Calculated properties

BaCeNCl3 (space group Ima2), +2.4% biaxial strain in the (001) plane by PET-OMat-S (machine-learned potential) → energy relative to the unstrained structure 5.193 meV per atom, average in-plane stress (tensile positive) 1.019 GPa
Ga4TeSe3 (space group P3m1, trigonal), -0.75% uniaxial strain along [1-100] by PBE+D3(BJ) → energy relative to the unstrained structure 0.446 meV per atom, applied uniaxial stress (σ > 0 for tension) -0.624 GPa
CaCl2 (calcium chloride) (space group Fm-3m, cubic), +3.38% shear strain between [110] and [001] by SevenNet-0 (machine-learned potential) → energy relative to the unstrained structure 0.248 meV per atom, shear stress 0.094 GPa
Ge3Si (space group P3m1, trigonal), -1.5% biaxial strain in the (0001) plane by SevenNet-0 (machine-learned potential) → energy relative to the unstrained structure 3.183 meV per atom, average in-plane stress (tensile positive) -1.527 GPa
europium magnesium oxide (Eu2MgO3) (space group Immm, orthorhombic), -2.4% biaxial strain in the (010) plane, other dimensions held by MACE-MPA-0 (machine-learned potential) → energy relative to the unstrained structure 14.77 meV per atom, average in-plane stress (tensile positive) -7.541 GPa
Si3Ge3N8 (space group Pm, monoclinic), -2.25% biaxial strain in the (001) plane, other dimensions held by MACE-MPA-0 (machine-learned potential) → energy relative to the unstrained structure 19.10 meV per atom, average in-plane stress (tensile positive) -12.38 GPa
lithium niobium oxide (Li4NbO4) (space group I4/m, tetragonal), +1.5% biaxial strain in the (001) plane, other dimensions held by DFT (PBEsol) → energy relative to the unstrained structure 2.544 meV per atom, average in-plane stress (tensile positive) 2.631 GPa
lead calcium iodide (Pb2CaI6) (space group P3m1, trigonal), -0.75% biaxial strain in the (0001) plane by PET-OMat-S+D3(BJ) (machine-learned potential) → energy relative to the unstrained structure 0.400 meV per atom, average in-plane stress (tensile positive) -0.214 GPa
MgZnO2 (space group P4/mmm), +3% biaxial strain in the (001) plane by vdW-DF-cx → energy relative to the unstrained structure 15.32 meV per atom, average in-plane stress (tensile positive) 7.916 GPa
Ga4NPAs2 (space group I-4, tetragonal), +2% biaxial strain in the (001) plane, other dimensions held by PET-OMAD-S (machine-learned potential) → energy relative to the unstrained structure 8.822 meV per atom, average in-plane stress (tensile positive) 3.619 GPa
In2Ga2NAs3 (space group Pm, monoclinic), +0.5% biaxial strain in the (100) plane by DFT (PBEsol) → energy relative to the unstrained structure 0.445 meV per atom, average in-plane stress (tensile positive) 0.708 GPa
zinc-blende boron phosphide (space group F-43m, cubic), -3% uniaxial strain along [111] by DFT-LDA → energy relative to the unstrained structure 14.16 meV per atom, applied uniaxial stress (σ > 0 for tension) -13.60 GPa
MnFe2PdB2 (space group Cmm2), +2% biaxial strain in the (100) plane by DFT (PBEsol) (remark: doubtful) → energy relative to the unstrained structure 10.10 meV per atom
alpha-zinc phosphide (space group P4_2/nmc, tetragonal), +0.8% uniaxial strain along [100] by DFT (PBE) → energy relative to the unstrained structure 0.301 meV per atom, applied uniaxial stress (σ > 0 for tension) 0.789 GPa
HfSi5N8 (space group I-4, tetragonal), +0.8% uniaxial strain along [001] by GFN1-xTB (tight binding) → energy relative to the unstrained structure 0.307 meV per atom, applied uniaxial stress (σ > 0 for tension) 1.113 GPa
GeSi3 (space group R3m, rhombohedral), +1.2% biaxial strain in the (0001) plane by MACE-MPA-0 (machine-learned potential) → energy relative to the unstrained structure 3.364 meV per atom, average in-plane stress (tensile positive) 2.084 GPa
PbCdSeTe (space group R3m, rhombohedral), -1.2% biaxial strain in the (10-10) plane by PET-OMat-S (machine-learned potential) → energy relative to the unstrained structure 1.762 meV per atom, average in-plane stress (tensile positive) -0.814 GPa
GeSi2O6 (space group C222, orthorhombic), +1.6% biaxial strain in the (010) plane, other dimensions held by DFT (PBEsol) → energy relative to the unstrained structure 6.180 meV per atom, average in-plane stress (tensile positive) 4.334 GPa
fluorite-type cobalt disilicide, +1.6% biaxial strain in the (110) plane, other dimensions held by GFN1-xTB (tight binding) → energy relative to the unstrained structure 7.950 meV per atom, average in-plane stress (tensile positive) 5.443 GPa
NbWS3Se (space group P3m1, trigonal), +1.2% biaxial strain in the (0001) plane by GFN1-xTB (tight binding) → energy relative to the unstrained structure 2.919 meV per atom, average in-plane stress (tensile positive) 2.093 GPa
rock-salt lanthanum arsenide, -1.5% biaxial strain in the (110) plane by BLYP → energy relative to the unstrained structure 5.425 meV per atom, average in-plane stress (tensile positive) -1.867 GPa
cadmium zinc tungsten oxide (CdZnW2O8) (space group P2, monoclinic), -1.2% uniaxial strain along [100] by DFT (PBEsol) → energy relative to the unstrained structure 0.757 meV per atom, applied uniaxial stress (σ > 0 for tension) -1.533 GPa
B2 rubidium chloride, +2% biaxial strain in the (111) plane by SevenNet-0+D3(BJ) (machine-learned potential) → energy relative to the unstrained structure 2.115 meV per atom, average in-plane stress (tensile positive) 0.548 GPa
HgZnSe2 (space group P3m1), -0.5% biaxial strain in the (0001) plane by r2SCAN meta-GGA → energy relative to the unstrained structure 0.380 meV per atom, average in-plane stress (tensile positive) -0.463 GPa